DFT results

crystal, symmetry, system, experiment, method, result
LaRhP, I4_1md, [110] axis strained uniaxially by -2.4%, "unstrained LaRhP (I41md): band gap 0 eV (a metal, no gap)", HSE06 hybrid DFT, computed band gap 0.00 eV
ordered Sc0.8Al0.2N, I4/m, -, -, PET-OMat-S (machine-learned potential), elastic stiffness c44 164.7 GPa; ν (Hill average) 0.207; polycrystalline longitudinal sound velocity 9.734 km/s; shear sound speed (polycrystalline) 5.918 km/s; ΘD (elastic) 875.2 K
VO2At, Cmcm, -, -, PBEsol+SOC, total magnetic moment per atom 0.24 μB per atom
KPS3, Immm, -, -, r2SCAN meta-GGA, average volume per atom 26.5 Å³ per atom
Ba2AuAs, Fm-3m, -, -, HSE06 hybrid DFT, ΔEf -1.05 eV/atom
Rh5Au, P4/mmm, -, -, HSE06 hybrid DFT, lowest optical phonon frequency at Γ (imaginary shown as negative) 73.86 cm-1
ZnGeS2, R3m, -, -, rev-vdW-DF2, ΔEf -0.56 eV/atom
CdZn3SeTe3, Amm2, -, -, TASK, computed band gap 1.51 eV